Calculations on Sm$_5$Ru$_{19}$P$_{12}$ (P$\bar{6}$2m, no. 189) with DFT-r2SCAN yield a DOS at E$_F$ of 0.44 per eV per atom.

With r²SCAN+U, we obtain for K3CaCe2O6 (C2/m) a DOS at E$_F$ of 0.66 per eV per atom.